Simulation summary

- fully dehydroxylated α-quartz SiO2(0001) face with surface siloxane bridges, C atom (bonded to 3 H and Al; one of 2 alike) of intact adsorbed AlMe2(OiPr), surface coverage 0.70 nm⁻²: PBEsol ΔSCF on r²SCAN+rVV10 geometries (remark: not checked against measurements) core-level C 1s binding-energy shift (relative to C bonded to 3 H and Al in gaseous AlMe2(OiPr)) -0.61 eV
- amorphous HfO2 with 6.7 OH groups/nm², C atom (in C5HF6O2; bonded to O and 2 C; one of 2 alike) of reacted hexafluoroacetylacetone (enol) (split into C5HF6O2 (on Hf) and H (on O)), surface coverage 0.84 nm⁻²: HSE06 ΔSCF on r²SCAN+rVV10 geometries (remark: not checked against measurements; one small patch, and a learned potential made the glass; other products may be lower; less sure, as electrons probably drifted into a level that the hole pulls down) core-level C 1s binding-energy shift (relative to C bonded to O and 2 C in gaseous Hhfac, a mean over 2 such atoms) -2.35 eV